Simulation summary

According to r2SCAN+rVV10, the reaction [C4H9S]* + MoO2Cl2 → Cl* + [C4H9S]MoO2Cl at a full inhibitor layer of butanethiol (bound by BuSH → C4H9S* + ½ H2; 5.4 per nm²), less one molecule per cell, on clean platinum (111) surface (1.67 nm² cell) (remark: not checked against measurements; from a constrained structure, not a true saddle; the products lie above the transition state; the top may be a constrained point on the way into the layer) has a transition-state energy (relative to the separated reactants) of -0.21 eV. At the TASK on r2SCAN+rVV10 geometries level, a shorted capacitor of wurtzite Al0.67Sc0.33N (0001) between Al(111) electrodes (8 cation planes thick, ordered alloy with zigzag chains of the rarer cation, fcc Al strained to fit the film, abrupt single-domain model, with 1/3 H added for each outermost cation at its top interface) (remark: not checked against measurements; an electrode reconstructed; such voltages were far off in lab checks, mostly with the wrong sign) shows a built-in voltage (top electron barrier minus bottom, at zero displacement field) of -0.07 V. According to r2SCAN-D4//PBE0-D3(BJ), the gas-phase reaction La(NCO)3 → La(NCO)2 + NCO (remark: not checked against measurements) has a bond dissociation enthalpy at 298 K of 492.8 kJ/mol. According to transition-state theory on HSE06-D3(BJ)//r2SCAN+rVV10, the reaction N-SiH2I* + NH2 → N-SiHI* + NH3 (hydrogen abstraction by a radical; following N-H* + SiH2I2 → N-SiH2I* + HI; the grafted Si is bonded to one NH of the surface) on β-Si3N4(0001) terminated with 6.0 NH2 and 6.0 NH groups per nm² (1.50 nm² cell) (remark: not checked against measurements) has a log10 of the rate constant of crossing the barrier in s⁻¹ (from the adsorbed state, 300 °C) of 10.9 and a log10 of the rate constant of crossing the barrier in s⁻¹ (from the adsorbed state, 400 °C) of 11.0. At the r2SCAN on r2SCAN+rVV10 geometries level, the reaction Si-O + HF → Si-F + H-O of one molecule with one Si-O bond in Si4O5N2 in non-crystalline form (at one 1.59 Å bond picked as typical, with the attacked Si bonded to 4 O, and the leaving O to 2 Si at an angle of 128° to the bond) (remark: barely checked against measurements; a learned potential made the glass; probably about 0.2 eV too low, to judge by coupled cluster on molecules; the attacked bond doesn't fully break; a higher saddle may lie on the way) shows a transition-state energy (relative to the free gas and the empty glass) of 1.28 eV and an activation barrier (from the molecule's lowest state beside the bond) of 1.54 eV. According to r2SCAN+rVV10, the reaction Be (adatom) + In (top layer) → Be (top layer) + In (adatom) (an adatom's exchange into the top layer) on clean InAs(110) (1.57 nm² cell) has a Bader charge of the reacting Be atom at the transition state of 1.41 e and a Bader charge of the reacting In atom at the transition state of 0.01 e. At the DFT-r2SCAN level, V_O + NH near the interface of a-SiO2 on a-InGaZnO4 (model no. 2) (5.7 Å into the amorphous SiO2 from interface 2) (remark: one site in one model; not checked against measurements) shows a passivation reaction energy (negative if exothermic) exchanging atoms with N2 molecules and H2 molecules (Fermi level at mid-gap of amorphous InGaZnO4) of -1.70 eV and a passivation reaction energy (negative if exothermic) from NH3, releasing H2 (Fermi level at mid-gap of amorphous InGaZnO4) of -0.71 eV. At the LAK with a full core hole on r2SCAN geometries level, an O atom (neighbours Zn at 1.99 Å (which has 4 O), In at 2.08 Å (5 O), In at 2.08 Å (5 O); 2.75 Å from the defect) at an O vacancy (charge 0; the missing O was bonded to 1 In and 2 Ga; nearest metals Ga at 1.6 Å, Ga at 1.6 Å, In at 2.1 Å, Zn at 3.2 Å and In at 3.2 Å) in amorphous indium gallium zinc oxide with an atomic ratio of In:Ga:Zn = 2:1:1 (1 eV broadening, energy scale calibrated to ZnO's measured peak) (remark: not checked against measurements; a learned potential made the glass) shows a peak cross-section of the O K-edge absorption (1st of 3 peaks) of 0.69 Mb, a peak cross-section of the O K-edge absorption (2nd of 3 peaks) of 0.97 Mb and a peak cross-section of the O K-edge absorption (3rd of 3 peaks) of 0.78 Mb. According to HSE06 (relaxed in HSE06), interstitial H in amorphous InGaZnO4 of low density (4.75 g/cm³) (mean over sites, Fermi level at the conduction band minimum, against ½H2) (remark: a learned potential made the glass; not checked against measurements) has a formation energy (charge +1) of -0.45 eV and a formation energy (charge -1, counting only the hydride at -1) of 0.63 eV. According to r2SCAN-D4//ωB97X-D3(BJ), the gas-phase dissociative electron attachment e⁻ + IrMe(CO)2 → IrMe(CO)⁻ + CO (remark: not checked against measurements) has a thermochemical threshold energy at 0 K of 0.21 eV. According to scalar-relativistic CCSD(T), an isolated pair of neutral Ru and W atoms (lowest electronic state found, relative to the separate atoms) (remark: not checked against measurements; lacks spin-orbit coupling, which matters here; less sure, as one determinant describes the pair poorly) has an interaction energy (1.1 Å apart) of 129.3 eV and an interaction energy (2 Å apart) of -4.106 eV. According to LAK, HfReSi (space group P-62m) (r2SCAN structure) has a mean Fermi velocity of 4.23 ×10⁵ m/s.